a collision-limit estimate on ωB97M(2)//PBE0-D3(BJ) run on gas-phase reaction SF2 → SF + F (remark: not checked against measurements) finished: log10 of an upper bound on the high-pressure rate constant in s⁻¹ (200 °C) = -24.4, log10 of an upper bound on the high-pressure rate constant in s⁻¹ (300 °C) = -17.2, log10 of an upper bound on the high-pressure rate constant in s⁻¹ (400 °C) = -12.2
r2SCAN+rVV10 on rescaled rev-vdW-DF2 geometries run on Ti in place of one Ni atom in the top plane of the ferromagnetic Ni(100) surface (remark: the same calculation in rev-vdW-DF2 missed its lab check on pure metals) finished: substitution energy (Ti taken from solid Ti, Ni returned to ferromagnetic solid Ni) = -1.38 eV, segregation energy (from the like site 5.2 Å deep, negative if this site is favored) = -0.12 eV
B3LYP-D4/C-PCM run on the third transition state in the aqueous cleavage of the Ge-O bond of Ge(OH)3-OSi(OH)3 (a cluster model of SiGe's oxide) by HCl, 3 further explicit waters, etchant at 1 mol/L, its parts already together, associative path; at this point: Ge-O breaks finished: Ge-O distance (bond to the leaving group) = 2.486 Å, magnitude of the imaginary frequency = 70 cm-1
ωB97X-D3(BJ) run on gaseous PH2Ph, name: phenylphosphine finished: Hirshfeld charge on the P atom = 0.06 e, Hirshfeld charge on each lone H on the central P = -0.01 e, Hirshfeld charge on the phenyl ligand = -0.04 e
r2SCAN + Landauer transport run on C at the asymmetric 35.4° grain boundary (1 -4 1)/(-11 -4 5) (Σ27) in bcc Mo, minimum-energy arrangement found, solute density 1.58 atoms nm⁻² (remark: this method missed its lab check on pure metals' clean boundaries; the solute changed the boundary's structure) finished: specific resistance added to the clean boundary's = 0.036 fΩ m², specific resistance = 0.980 fΩ m², mean electron reflection probability (incident from the (1 -4 1) grain) = 54.8 %, mean electron reflection probability (incident from the (-11 -4 5) grain) = 54.1 %, Landauer conductance per area = 0.5554 ×10¹⁵ S/m²
r²SCAN run on boron-doped 4H-SiC (P6_3mc) containing 3.0×10²¹ cm⁻³ of substitutional B_Si (6.25% of that sublattice), ordered array of neutral impurities on hexagonal (h) sites, 4 nearest-neighbor C, pure host's r2SCAN lattice, local symmetry 3m, spin-orbit coupling neglected (remark: not checked against measurements; another form is close in energy, and other methods may prefer it) finished: Fermi level below the valence band edge (undoped host with as many holes in jellium) = 0.331 eV
r2SCAN-D4/SMD//B3LYP-D4 run on aqueous cleavage of the Si-O bond of Si(OH)-O at a bridgehead of the cage Si(OSiH2O)3SiH (a cluster model of SiO2) by HF, 3 extra explicit H2O, [etchant] = 1 M, associative pathway (remark: this method missed its lab check) finished: Gibbs energy barrier at 25 °C (largest rise from the reactants or any minimum reached first) = 54.3 kJ/mol, log10 of the Eyring rate per bond in s⁻¹ (25 °C, 1 mol/L of etchant) = 3.3
PBEsol ΔSCF on r2SCAN+rVV10 geometries run on (0001)-oriented 4H-SiC with a single OH attached to every outermost silicon atom, Br atom (bonded to Hf; accepting an H bond from O; one of 4 alike) of intact adsorbed HfBr4, coverage = 1.02/nm2 (remark: its lab check passed, but had no case like this; an idealized termination) finished: core-level Br 3d5/2 binding energy (from the vacuum level of the adsorbate-free surface, calibrated to one measured line) = 72.83 eV
r2SCAN ΔSCF on r2SCAN+rVV10 geometries run on bare Co(0001), surface Co atom (bonded to 9 Co, and to Mo of the adsorbate; 0.1 Å below the adsorbate-free surface's top heavy atom) beside the adsorbed product of the step MoO2Cl2 → MoOCl2* + O*, coverage 1.19 per nm² (remark: its lab check passed, but had no case like this; its calibration, in a metal, may not carry over; the product may have lower forms; about the mean of a spin-split line) finished: core-level Co 2p3/2 binding energy (from the Fermi level, calibrated to one measured line) = 778.70 eV
optB88-vdW//rev-vdW-DF2 run on F loss from TiF3* to give TiF2* and F* on Si-terminated C49-TiSi2(021) (a axis shortest, b axis longest) (remark: this method puts whole depositions too far uphill; the surface itself rearranges) finished: reaction energy (each species adsorbed separately) = 0.27 eV
r²SCAN run on alpha-quartz silicon(IV) oxide in P3_221, Hg-for-Si substitution (Hg_Si), M_tot = 1 μ_B at q = -1, M_tot = 0 μ_B at q = -2, metastable state at q = -2 (remark: such values missed their lab check) finished: relaxation energy (charge -1, from the geometry of charge -2) = 0.77 eV, Huang Rhys factor (charge -1, from the geometry of charge -2) = 17, effective phonon energy (charge -1, along the -1/-2 configuration coordinate) = 32 meV, relaxation energy (charge -2, from the geometry of charge -1) = 0.79 eV, Huang Rhys factor (charge -2, from the geometry of charge -1) = 17, effective phonon energy (charge -2, along the -1/-2 configuration coordinate) = 32 meV
LAK on r2SCAN geometries run on indium zinc oxide (amorphous, 1 In per 3 Zn), Zn atom (bonded to 4 O; 3.95 Å from the defect) at interstitial H (charge +1; as a hydroxyl; nearest metals Zn at 2.4 Å, Zn at 2.5 Å, Zn at 2.6 Å, In at 2.7 Å and Zn at 2.8 Å) (remark: such values missed their lab check; a learned potential made the glass; includes a lasting rearrangement of the glass) finished: quadrupole coupling C_Q of ⁶⁷Zn = -13.2 MHz
HSE06 ΔSCF on r2SCAN+rVV10 geometries run on (-111)-oriented monoclinic HfO2 after surface hydroxylation (2.3 × 10¹⁴ terminal and 2.3 × 10¹⁴ bridging OH groups/cm²), Hf atom (in C5H6HfO; bonded to O and 5 C, and to 3 O of the surface) of the adsorbed product of the step (O)2Hf(C5H5)(NMe2)* + H2O → (O)2Hf(C5H5)(OH)* + HNMe2 (earlier: HfCp(NMe2)3 binds at O-H and loses NMe2 as HNMe2, then the grafted group loses NMe2 as HNMe2 to another O-H), coverage = 0.76/nm2 (remark: its lab check passed, but had no case like this; the product may have lower forms; less sure for a transition metal in a compound) finished: core-level Hf 4f7/2 binding-energy shift (relative to the substrate's own line) = -0.20 eV
HSE run on gallium mononitride, Ru-for-Ga substitution (Ru_Ga), spin magnetic moments of 0 and 1 μB in charge states +1 and 0, respectively (remark: such values missed their lab check) finished: relaxation energy (charge +1, from the geometry of charge 0) = 0.66 eV, Huang Rhys factor (charge +1, from the geometry of charge 0) = 13, effective phonon energy (charge +1, along the +1/0 configuration coordinate) = 44 meV, relaxation energy (charge 0, from the geometry of charge +1) = 0.65 eV, Huang Rhys factor (charge 0, from the geometry of charge +1) = 13, effective phonon energy (charge 0, along the +1/0 configuration coordinate) = 43 meV
HSE06 ΔSCF on r2SCAN+rVV10 geometries run on bare InP(110) surface, Si atom (in C3H9Si; bonded to 3 C, and to P of the surface) of the adsorbed product of the step SiMe3(NMe2) → SiMe3* + NMe2*, coverage = 0.68/nm2 (remark: not checked against measurements; the product may have lower forms) finished: core-level Si 2p3/2 binding-energy shift (relative to Si bonded to N and 3 C in gaseous SiMe3(NMe2)) = -0.74 eV
r²SCAN run on substitutional F on the O site in amorphous Ga-Zn-O (Ga:Zn = 1:1), charge state +1, fluoride ion, bond lengths F–Ga 1.85 Å and F–Zn 2.20 Å (remark: a learned potential made the glass) finished: highest harmonic wavenumber of the defect's atoms, with the host held = 453 cm-1, Bader charge of that F = -0.79 e
scalar-relativistic Hartree-Fock run on isolated Ne⁰–Mg⁰ atom pair, pair energy minus the sum of the isolated-atom energies, lowest state found (remark: not checked against measurements) finished: interaction energy (2.4 Å apart) = 0.468 eV, interaction energy (2.6 Å apart) = 0.321 eV, interaction energy (2.8 Å apart) = 0.217 eV, interaction energy (3 Å apart) = 0.144 eV, interaction energy (3.25 Å apart) = 0.084 eV
DD-r2SCAN run on rhombohedral lanthanum aluminium oxide, O vacancy (V_O), lowest-energy configuration for each charge state (remark: rough, as the host's stress is far from linear; the supercell may bias an open shell's anisotropy; not checked against measurements) finished: lowest principal value of the elastic dipole (positive if it expands the crystal) (charge +1, Fermi level at the valence band top) = -3.3 eV, middle principal value of the elastic dipole (positive if it expands the crystal) (charge +1, Fermi level at the valence band top) = 0.1 eV, highest principal value of the elastic dipole (positive if it expands the crystal) (charge +1, Fermi level at the valence band top) = 0.4 eV
ωB97M-V/SMD//B3LYP-D4 with no outer waters run on aqueous [Mn(OH)4(H2O)2]⁻, octahedral, quintet (remark: a structure keeps a stray imaginary mode) finished: intrinsic atomic orbital charge on Mn = 1.63 e, mean intrinsic atomic orbital charge per hydroxide ligand = -0.68 e, mean intrinsic atomic orbital charge per water ligand = 0.04 e, intrinsic atomic orbital charge on the most positive H = 0.416 e, spin population on Mn = 3.87
transition-state theory on r2SCAN+rVV10 (no better than guessing on published processes) run on bare Cu(111) versus amorphous Si3N4 with 4.3 NH2 and 4.3 NH per nm², initial uptake of tetrakis(tert-butoxo)hafnium after the inhibitor acetylacetone (enol) (100 Pa; a full layer wherever it stays), at 10 Pa precursor (remark: this method missed its lab check on sticking probabilities; first steps on ideal surfaces, not a film's selectivity; one patch of a glass that a learned potential made; the slab has a lower form; this approach missed its lab check on selectivity; uptake on Cu(111) may be too high) finished: log10 of the uptake rate on Cu(111) over that on Si3N4 (150 °C) = -16.1, log10 of the uptake rate on Cu(111) over that on Si3N4 (250 °C) = -13.5, log10 of the uptake rate on Cu(111) over that on Si3N4 (350 °C) = -11.1
ωB97M-V/C-PCM//B3LYP-D4 run on solution-phase reaction SiF3(OGe(OH)3) + H3PO4 = SiF3(OP(O)(OH)2) + Ge(OH)4 (as written, in water), undissociated solutes at 1 mol L⁻¹ in pure water, no explicit solvent molecules (remark: checked against only a few measurements) finished: Gibbs energy of reaction at 25 °C = 22.2 kJ/mol
DD-PBE0 on HSE06 geometries run on rutile (titanium(IV) oxide), Ti vacancy (V_Ti), charge -3, spin 1/2, about C1 symmetry, nucleus: O with 3 Ti at 1.89 to 2.06 Å, 2.83 Å from the atom with the most spin (remark: this charge is never the stable one) finished: isotropic ¹⁷O hyperfine coupling a = -3.49 MHz, axial ¹⁷O hyperfine coupling b (A∥ = a + 2b) = -4.39 MHz, quadrupole coupling eQVzz/h of ¹⁷O = 1.62 MHz, net spin on the atom (in its Voronoi cell) = 0.024 electrons
B3LYP-D4/C-PCM run on second TS in the B-N bond-breaking reaction of the SiBN model cluster B(OH)2-NHSiH3 with HF2⁻(aq), 3 further explicit waters, etchant at 1 mol/L, associative path; at this point: 2 H transfers finished: B-N distance (bond to the leaving group) = 1.577 Å, magnitude of the imaginary frequency = 783 cm-1
B2GP-PLYP-D3(BJ)//ωB97X-D3(BJ) run on vapor-phase elimination of atomic Cl from SiFClBrI to give SiFBrI (remark: not checked against measurements) finished: bond dissociation energy at 0 K = 4.53 eV
r2SCAN+rVV10 run on bare beta-Si3N4(0001), reaction Hf(NMe2)4 → Hf(NMe2)3* + NMe2* (dissociative adsorption), 1.50 nm² slab cell (remark: not checked against measurements; other bonds change too) finished: reaction energy (from the separated reactants to the product) = -6.03 eV
r2SCAN+rVV10 on r2SCAN geometries run on aluminium in Fm-3m, brittle cleavage along a (111) sheet of Os solutes occupying Al lattice sites, 3.63 Os atoms/nm² (1 per 4 primitive surface cells), charge-neutral supercell, cleaved between atomic layers 2.30 Å apart (remark: the same calculation in r2SCAN missed its lab check) finished: change in the relaxed work of separation per Os atom (its segregation energy from the crystal to the new surface, negative if it embrittles) = 0.54 eV, relative change in the relaxed work of separation (from the pure crystal's) = 14.2 %
RPBE run on Mn substituting for Sc at the Σ5 (310)[001] symmetric tilt grain boundary in L12 Al3Sc, 0.95 solute atoms per nm² (remark: not checked against measurements) finished: segregation energy from the same sort of site in bulk Al3Sc (negative if bound) (most stable site) = -0.35 eV
r2SCAN molecular dynamics run on F/Si(100)-(2×1) (two F per dimer, one on each atom), recoil ejection of SiF from the surface, 1.18 nm² cell, 0 K, one simulation of a 8.553 eV kick along the outward normal to the whole SiF unit, which is anchored by 3 Si-Si bonds and whose Si sits 1.51 Å below the top atom finished: kinetic energy of the SiF along the normal (at 8.97 fs) = 7.55 eV, kinetic energy of the SiF along the normal (at 18.77 fs) = 5.41 eV, kinetic energy of the SiF along the normal (at 30.52 fs) = 3.48 eV, kinetic energy of the SiF along the normal (at 45.05 fs) = 2.64 eV, kinetic energy of the SiF along the normal (at 60.59 fs) = 2.14 eV, kinetic energy of the SiF along the normal (at 80 fs) = 1.59 eV
transition-state theory on HSE06-D3(BJ)//r2SCAN+rVV10 run on GaN(0001) with H background coverage around the reaction site, reaction NH2* + H* → NH3(g) (recombinative desorption) at two neighbouring top atoms (In-NH2 and Ga-H), H coverage of 3/4 monolayer, surface supercell of 1.05 nm² (remark: r2SCAN+rVV10 missed its lab check on barriers; the products lie above the transition state; the surface rearranged as it relaxed) finished: log10 of the rate constant of crossing the barrier in s⁻¹ (700 °C) = 3.4, log10 of the rate constant of crossing the barrier in s⁻¹ (900 °C) = 5.2, log10 of the rate constant of crossing the barrier in s⁻¹ (1100 °C) = 6.5
RPBE run on SiO2/Si0.5Ge0.5(001) interface with the Si0.5Ge0.5 strained to Si, Si dangling bond (backed by two Si and one Ge, a centre of the Pb family) near the interface, 0.9 Å into the Si0.5Ge0.5 from interface 1, total charge 0, reaction: Si• + H2 → Si-H + H (remark: one path at one site in one model; the released atom ends up bonded, not free; the reactants have a lower arrangement; the same calculation in HSE06 missed its lab check) finished: energy of the initial state relative to the neutral dangling bond alone and H2 in the gas = 0.37 eV
HISS run on V_O + N near the interface of a-HfO2 on a-InGaZn4O7, 0.9 Å deep in a-InGaZn4O7, measured from interface 2 (remark: one site in one model; a nearby site is lower; a lower state of another sort isn't counted; a lower structure may be missing; includes a wider rearrangement of the stack; not checked against measurements) finished: passivation reaction energy (negative if exothermic) exchanging atoms with N2 molecules (Fermi level at mid-gap of amorphous InGaZn4O7) = -2.56 eV, passivation reaction energy (negative if exothermic) from NH3, releasing 3/2 H2 (Fermi level at mid-gap of amorphous InGaZn4O7) = -1.33 eV
HSE run on near-interface Ga dangling bond backed by three N, Al2O3 on Al0.25Ga0.75N(0001), 0.9 Å into the Al0.25Ga0.75N from interface 1, the Ga face, (0001), of Al0.25Ga0.75N against Al2O3, total charge 0, reaction: Ga-H + HF → Ga-F + H2 (remark: one path at one site in one model; an end point may not be fully relaxed; the products have a lower arrangement; not checked against measurements) finished: energy of the final state relative to the neutral passivated site alone and HF in the gas = 0.14 eV